First-principles data

## GaAl4Cr2V5O18 in P-1
r²SCANh results
average volume per atom: 9.4 A^3/atom

## KN3Zr2 in I4/mmm, tetragonal
DFT (r2SCAN) results
formation energy per atom: -1.54 eV per atom

## Ge2SiSn in I-42d, tetragonal
hybrid DFT (HSE06) results
calculated minimum direct band gap: 1.04 eV
calculated fundamental gap including spin–orbit effects: 0.86 eV

## CuLaZn4 in P-6m2, hexagonal
DFT (r2SCAN) results
bulk elastic modulus: 87 GPa

## As4Mo5 in I4/m, tetragonal
DFT (r2SCAN) results
mass density: 8.49 g/cc
E_hull (compound itself excluded from the hull): -74 meV per atom
E_coh: 4.71 eV per atom
density of states at the Fermi level: 0.41 per eV per atom

## NO7S8Zr8 in P-4m2, tetragonal
DFT (r2SCAN) results
bulk elastic modulus: 174 GPa

## NiO8P2Ti in R3, rhombohedral
r²SCAN+U results
modulus of rigidity: 64 GPa
Young's modulus: 166 GPa

## Co24OsPt23 in Cm, monoclinic
DFT (r2SCAN) results
formation energy per atom: -0.11 eV per atom